{"compound": "KGdTe₂", "space_group": "R-3m", "system": "neutral K-site vacancy, supercell size: 28 atoms", "method": "HSE06", "remark": "doubtful", "net magnetic moment of the simulation cell (spin only) [Bohr magnetons]": 48}
{"compound": "InAl₅Sb₆", "space_group": "P3m1", "system": "neutral Al-site vacancy (site 1 of 5), supercell size: 48 atoms", "method": "r2SCAN", "remark": "doubtful", "net magnetic moment of the simulation cell (spin only) [Bohr magnetons]": 1.008}
{"compound": "double perovskite Cs₂NaSbCl₆", "system": "neutral Cl-site vacancy, supercell size: 40 atoms", "method": "PBEsol", "net magnetic moment of the simulation cell (spin only) [Bohr magnetons]": 1, "max. atomic spin moment m_s [Bohr magnetons]": 0.354}
{"compound": "lithium niobite (LiNbO₂)", "system": "substitutional Sb on the Li site, 1 in every 8 substituted", "method": "PBEsol", "net magnetic moment of the simulation cell (spin only) [Bohr magnetons]": 2, "max. atomic spin moment m_s [Bohr magnetons]": 0.478}
{"compound": "In3Al2P4Sb", "space_group": "Cm", "system": "neutral In vacancy (site 3 of 3), 30-atom cell", "method": "PBEsol", "remark": "doubtful", "net magnetic moment of the simulation cell (spin only) [Bohr magnetons]": 0.249, "max. atomic spin moment m_s [Bohr magnetons]": 0.055}
{"compound": "double perovskite Ba₂FeWO₆", "space_group": "Fm-3m", "system": "substitutional Cu on the Fe site, 1 in every 4 substituted", "method": "r2SCAN+rVV10", "net magnetic moment of the simulation cell (spin only) [Bohr magnetons]": 13, "max. atomic spin moment m_s [Bohr magnetons]": 3.815}
{"compound": "MgCN₂", "space_group": "R-3m", "system": "substitutional Sb on the C site, 1 in every 8 substituted", "method": "BEEF-vdW", "net magnetic moment of the simulation cell (spin only) [Bohr magnetons]": 0.999, "max. atomic spin moment m_s [Bohr magnetons]": 0.202}
{"compound": "H2FePO5", "space_group": "C2/c", "system": "N substituting for O (next to 2 H), 5% N", "method": "PBEsol", "remark": "not the ground state; doubtful: the cell isn't fully relaxed", "net magnetic moment of the simulation cell (spin only) [Bohr magnetons]": 19, "max. atomic spin moment m_s [Bohr magnetons]": 3.897}
{"compound": "YGaI₄", "space_group": "C2/m", "system": "neutral I-site vacancy (next to 2 Ga and 1 Y), supercell size: 36 atoms", "method": "HSE06", "remark": "doubtful", "net magnetic moment of the simulation cell (spin only) [Bohr magnetons]": 1}
{"compound": "In₃AlAs₄", "space_group": "P-4m2", "system": "neutral In-on-As antisite (next to 2 Al and 2 In), supercell size: 32 atoms", "method": "PBEsol", "net magnetic moment of the simulation cell (spin only) [Bohr magnetons]": 0.092, "max. atomic spin moment m_s [Bohr magnetons]": 0.013}
{"compound": "Sr₂ZrMnO₆", "space_group": "Fm-3m", "system": "substitutional F on the O site, 1 in every 24 substituted", "method": "HLE16", "remark": "not the ground state", "net magnetic moment of the simulation cell (spin only) [Bohr magnetons]": 13, "max. atomic spin moment m_s [Bohr magnetons]": 3.910}
{"compound": "WMoSTe₃", "space_group": "P3m1", "system": "substitutional Br on the S site (next to 3 Mo), 1 in every 6 substituted", "method": "r2SCAN", "remark": "doubtful: the moment doesn't fit the electron count, so bands are partly filled on this k-mesh", "net magnetic moment of the simulation cell (spin only) [Bohr magnetons]": 0.665, "max. atomic spin moment m_s [Bohr magnetons]": 0.169}
{"compound": "Fe2AlGe", "space_group": "P4/mmm", "system": "neutral Fe-on-Al antisite, 32-atom cell", "method": "MS-B86bl", "remark": "doubtful", "net magnetic moment of the simulation cell (spin only) [Bohr magnetons]": 3.242}
{"compound": "BaO₆Cl₂", "space_group": "Fdd2", "system": "substitutional S on the Cl site, 1 in every 8 substituted", "method": "r2SCAN", "net magnetic moment of the simulation cell (spin only) [Bohr magnetons]": 1, "max. atomic spin moment m_s [Bohr magnetons]": 0.150}
{"compound": "K₃Nb₂BiO₉", "space_group": "P-3m1", "system": "neutral K-site vacancy (site 2 of 2), supercell size: 30 atoms", "method": "PBEsol", "remark": "doubtful", "net magnetic moment of the simulation cell (spin only) [Bohr magnetons]": 0.262, "max. atomic spin moment m_s [Bohr magnetons]": 0.037}
{"compound": "GaS", "space_group": "R-3m", "system": "substitutional Co on the S site, 1 in every 14 substituted", "method": "PBEsol+SOC", "net magnetic moment of the simulation cell (spin only) [Bohr magnetons]": 0.998, "max. atomic spin moment m_s [Bohr magnetons]": 1.198, "maximum absolute local orbital moment [Bohr magnetons]": 0.801}
{"compound": "CsCrP₂S₇", "space_group": "C2", "system": "substitutional N on the S site (site 4 of 4), 1 in every 28 substituted", "method": "r2SCAN+rVV10", "net magnetic moment of the simulation cell (spin only) [Bohr magnetons]": 11, "max. atomic spin moment m_s [Bohr magnetons]": 2.833}
{"compound": "Mg₂ZnO₃", "space_group": "P4₂/mmc", "system": "substitutional Li on the Zn site, 1 in every 4 substituted", "method": "r2SCAN+D3(BJ)-ATM", "net magnetic moment of the simulation cell (spin only) [Bohr magnetons]": 1, "max. atomic spin moment m_s [Bohr magnetons]": 0.132}
{"compound": "Na₅Co₂S₄Br", "space_group": "I4mm", "system": "neutral Na-site vacancy (14-fold site), supercell size: 36 atoms", "method": "r2SCAN", "remark": "doubtful", "net magnetic moment of the simulation cell (spin only) [Bohr magnetons]": 0.320, "max. atomic spin moment m_s [Bohr magnetons]": 2.352}
{"compound": "Li₄SSe", "space_group": "P4/mmm", "system": "substitutional N on the S site, 1 in every 4 substituted", "method": "r2SCAN", "net magnetic moment of the simulation cell (spin only) [Bohr magnetons]": 1, "max. atomic spin moment m_s [Bohr magnetons]": 0.560}
{"compound": "K₂NaIrH₆", "space_group": "Fm-3m", "system": "substitutional Ti on the Ir site, 1 in every 4 substituted", "method": "LDA", "net magnetic moment of the simulation cell (spin only) [Bohr magnetons]": 1, "max. atomic spin moment m_s [Bohr magnetons]": 0.695}
{"compound": "InGaP₂", "space_group": "R-3m", "system": "substitutional Cd on the In site, 1 in every 8 substituted", "method": "r2SCAN", "remark": "doubtful: the moment doesn't fit the electron count, so bands are partly filled on this k-mesh", "net magnetic moment of the simulation cell (spin only) [Bohr magnetons]": 0.556, "max. atomic spin moment m_s [Bohr magnetons]": 0.052}
{"compound": "NiTi₂O₅", "space_group": "Cmcm", "system": "substitutional P on the O site (next to 1 Ni and 3 Ti), 1 in every 30 substituted", "method": "PBEsol", "net magnetic moment of the simulation cell (spin only) [Bohr magnetons]": 11, "max. atomic spin moment m_s [Bohr magnetons]": 1.512}
{"compound": "Ta₃Nb₃AsP₅", "space_group": "Cm", "system": "neutral Ta-site vacancy (site 1 of 3), supercell size: 36 atoms", "method": "LC-ωPBE", "remark": "doubtful: a hybrid seldom loses a moment, so this one has probably kept a false state from its start", "net magnetic moment of the simulation cell (spin only) [Bohr magnetons]": 0.000, "max. atomic spin moment m_s [Bohr magnetons]": 0.002}